rev-vdW-DF2 on r2SCAN+rVV10 geometries run on hydrogenated amorphous silicon carbon nitride (SiCN:H) with 39 at.% H (model composition Si36N22C28H54), reaction Si-CH3 + H2S → Si-SH + CH4 of one molecule with one Si-CH3 bond, one bond selected for low ETS, r = 1.87 Å, θ(Si–C–X) = 111°/111°/112°, nearest neighbors of attacked Si: 1 N and 3 C, of leaving C: 3 H and 1 Si (remark: not checked against measurements; the glass is a bond-switching model) finished: energy of the molecule beside the bond before it reacts (relative to the free gas and the empty glass) = -0.28 eV
r2SCAN on r2SCAN+rVV10 geometries run on organosilica glass (SiCOH) with Si:CH3 = 3:2 (model composition Si27C18O45H54), reaction Si-CH3 + CH3OH → Si-OCH3 + CH4 of one molecule with one Si-CH3 bond, at one 1.84 Å bond picked for a low transition state and for a low product, with the attacked Si bonded to 3 O and 1 C, and the leaving C to 3 H and 1 Si at angles of 109°, 112° and 112° to the bond (remark: not checked against measurements; the glass is a bond-switching model) finished: energy of the molecule beside the bond before it reacts (relative to the free gas and the empty glass) = -0.30 eV